1. LaPdGaAl2 (space group Imm2), (010) surface, 8.7 Å film: DFT (r2SCAN) mean distance to the closest neighbouring atom 2.665 Å, slab thickness d between the centres of the outermost atoms 6.775 Å, smallest interatomic separation 2.434 Å
2. Sc2Mn2Ga2C (space group C2/m), (010) surface, 6.6 Å film: DFT (r2SCAN) mean distance to the closest neighbouring atom 2.138 Å, slab thickness d between the centres of the outermost atoms 5.587 Å, smallest interatomic separation 1.849 Å
3. YSI (space group Pmmn), 2D sheet, thickness of 2 layers: HSE06+D3 mean distance to the closest neighbouring atom 2.814 Å, distance between the outermost atomic planes 16.04 Å, mean interlayer spacing ⟨d⟩ 9.368 Å
4. Hf2Ge(101) (space group I4/mcm), 4.1-Å-thick slab: DFT (r2SCAN) mean distance to the closest neighbouring atom 2.768 Å, slab thickness d between the centres of the outermost atoms 2.533 Å, smallest interatomic separation 2.754 Å
5. Mg2RuIn(0001) (space group P63/mmc), 16.7-Å-thick slab: DFT (r2SCAN) mean distance to the closest neighbouring atom 2.708 Å, slab thickness d between the centres of the outermost atoms 15.26 Å, smallest interatomic separation 2.668 Å
6. YPd6Zn5(010) (space group Cmmm), 6.2-Å-thick slab: DFT (r2SCAN) mean distance to the closest neighbouring atom 2.669 Å, slab thickness d between the centres of the outermost atoms 4.516 Å, smallest interatomic separation 2.615 Å
7. Ti2TaAl3(010) (space group Cmmm), 11.9-Å-thick slab: DFT (r2SCAN) mean distance to the closest neighbouring atom 2.792 Å, slab thickness d between the centres of the outermost atoms 9.915 Å, smallest interatomic separation 2.773 Å
8. V4WIr5(110) (space group P4/mmm), 7.7-Å-thick slab: DFT (r2SCAN) mean distance to the closest neighbouring atom 2.577 Å, slab thickness d between the centres of the outermost atoms 5.750 Å, smallest interatomic separation 2.543 Å
9. Y3Ni2AuIn3 (space group P-62m), (10-10) surface, 19.5 Å film: DFT (r2SCAN) mean distance to the closest neighbouring atom 2.794 Å, slab thickness d between the centres of the outermost atoms 18.14 Å, smallest interatomic separation 2.640 Å
10. BaMgAu2Zn, film, in (100) orientation,, approx. thickness 9 Å, Ag instead of the outermost Au: DFT (PBEsol) mean distance to the closest neighbouring atom 2.800 Å, distance between the outermost atomic planes 6.556 Å, first-neighbor distance from a substitutional site to the film's host atoms 2.614 Å
11. TiNbRu2(110) (space group P4/mmm), 6.5-Å-thick slab: DFT (r2SCAN) mean distance to the closest neighbouring atom 2.623 Å, slab thickness d between the centres of the outermost atoms 4.619 Å, smallest interatomic separation 2.543 Å
12. Cu2CdSiS2Te2(110) (space group Fmm2), 8.6-Å-thick slab: DFT (r2SCAN) mean distance to the closest neighbouring atom 2.326 Å, slab thickness d between the centres of the outermost atoms 8.462 Å, smallest interatomic separation 2.055 Å
13. Ca2In2Bi3, film, in (001) orientation,, thickness ≈ 10 Å, indexed as {0001} in the underlying hexagonal cell, Cd substituted for the outermost In: DFT (PBEsol) mean distance to the closest neighbouring atom 3.038 Å, distance between the outermost atomic planes 7.624 Å, first-neighbor distance from a substitutional site to the film's host atoms 2.912 Å
14. Sr2Sn(001) (space group Pnma), 20.0-Å-thick slab: DFT (r2SCAN) mean distance to the closest neighbouring atom 3.352 Å, slab thickness d between the centres of the outermost atoms 18.34 Å, smallest interatomic separation 3.298 Å
15. Sr2Ca2In2N(110) (space group I41/amd), 5.5-Å-thick slab: DFT (r2SCAN) mean distance to the closest neighbouring atom 2.534 Å, slab thickness d between the centres of the outermost atoms 4.490 Å, smallest interatomic separation 2.153 Å
16. Ca2ZrSnS6(010) (space group P21/c), 14.0-Å-thick slab: DFT (PBEsol) mean distance to the closest neighbouring atom 2.528 Å, slab thickness d between the centres of the outermost atoms 12.92 Å, smallest interatomic separation 2.362 Å
17. La3Ni(100) (space group Pnma), 7.0-Å-thick slab: DFT (r2SCAN) mean distance to the closest neighbouring atom 2.739 Å, slab thickness d between the centres of the outermost atoms 6.106 Å, smallest interatomic separation 2.595 Å
18. yttrium selenide fluoride(100) (space group P4/nmm), 11.5-Å-thick slab: hybrid DFT (HSE06) mean distance to the closest neighbouring atom 2.464 Å, slab thickness d between the centres of the outermost atoms 11.44 Å, smallest interatomic separation 2.205 Å
19. IrCo2Ni(11-20) (space group P-6m2), 3.9-Å-thick slab: DFT (r2SCAN) mean distance to the closest neighbouring atom 2.364 Å, slab thickness d between the centres of the outermost atoms 2.629 Å, smallest interatomic separation 2.261 Å
20. Pd8Zn2As(001) (space group Immm), 19.7-Å-thick slab: DFT (r2SCAN) mean distance to the closest neighbouring atom 2.541 Å, slab thickness d between the centres of the outermost atoms 17.98 Å, smallest interatomic separation 2.399 Å
21. Ta8V(110) (space group I4/mmm), 13.8-Å-thick slab: DFT (r2SCAN) mean distance to the closest neighbouring atom 2.755 Å, slab thickness d between the centres of the outermost atoms 11.41 Å, smallest interatomic separation 2.651 Å
22. KMnSb(100) (space group P4/nmm), 11.4-Å-thick slab: DFT (PBEsol) (remark: not the ground state) mean distance to the closest neighbouring atom 2.889 Å, slab thickness d between the centres of the outermost atoms 9.658 Å, smallest interatomic separation 2.577 Å
23. SnGeSb4Te8 (space group C2/m), 2D sheet, thickness of 2 layers: r2SCAN+rVV10 mean distance to the closest neighbouring atom 3.001 Å, distance between the outermost atomic planes 24.86 Å, mean interlayer spacing ⟨d⟩ 13.91 Å
24. Nb6VPt(100) (space group I4/mmm), 9.1-Å-thick slab: DFT (r2SCAN) mean distance to the closest neighbouring atom 2.702 Å, slab thickness d between the centres of the outermost atoms 6.819 Å, smallest interatomic separation 2.633 Å
25. BaAg2GaGe, film, in (100) orientation,, ≈9-Å-thick layer with the outermost Ag substituted by Cu, indices in the ordered crystal's lattice basis: DFT (PBEsol) mean distance to the closest neighbouring atom 2.598 Å, distance between the outermost atomic planes 8.046 Å, first-neighbor distance from a substitutional site to the film's host atoms 2.319 Å
26. CuTiGe(11-20) (space group P63mc), 6.1-Å-thick slab: DFT (r2SCAN) mean distance to the closest neighbouring atom 2.490 Å, slab thickness d between the centres of the outermost atoms 4.425 Å, smallest interatomic separation 2.418 Å
27. Ba5Ca(010) (space group Amm2), 6.4-Å-thick slab: DFT (r2SCAN) mean distance to the closest neighbouring atom 4.270 Å, slab thickness d between the centres of the outermost atoms 4.858 Å, smallest interatomic separation 3.948 Å
28. RhIn2 (space group Fm-3m), (111) surface, 10.9 Å film: DFT (r2SCAN) mean distance to the closest neighbouring atom 2.712 Å, slab thickness d between the centres of the outermost atoms 8.874 Å, smallest interatomic separation 2.707 Å
29. TaCoTe5 (space group Cmcm), 2D sheet, 1 monolayer: r2SCAN+rVV10 mean distance to the closest neighbouring atom 2.619 Å, distance between the outermost atomic planes 4.571 Å, lattice parameter a 3.638 Å, b lattice parameter 15.12 Å
30. Ca2CuGe2 (space group C2/m), (010) surface, 4.3 Å film: DFT (PBEsol) mean distance to the closest neighbouring atom 2.597 Å, slab thickness d between the centres of the outermost atoms 2.675 Å, smallest interatomic separation 2.422 Å
31. TiTaW(11-20) (space group P3m1), 6.8-Å-thick slab: DFT (r2SCAN) mean distance to the closest neighbouring atom 2.688 Å, slab thickness d between the centres of the outermost atoms 4.443 Å, smallest interatomic separation 2.662 Å
32. uranium diarsenide(010) (space group Pnma), 5.7-Å-thick slab: DFT (PBEsol) mean distance to the closest neighbouring atom 2.681 Å, slab thickness d between the centres of the outermost atoms 4.556 Å, smallest interatomic separation 2.458 Å